Crystal & Space group & Case & Functional & Result \\
\hline
Y3Zn & P4/mmm & - & HSE06 hybrid DFT & electronic density of states near the Fermi level (within about 0.4 eV) 0.988 states/eV per atom \\
Ta-Pt-Al compound TaPt$_{6}$Al & P4/mmm & - & DFT-LDA & E$_{form}$ -0.7 eV per atom \\
lithium zinc gallium sulfide (LiZn$_{2}$GaS$_{4}$) & I$\bar{4}$2m & under 10 GPa pressure & r2SCAN+D4 & volume per atom 17 Å³/atom \\
HgPb3S3Se & R3m & - & r2SCAN meta-GGA & average electron effective mass 0.24 m₀ \\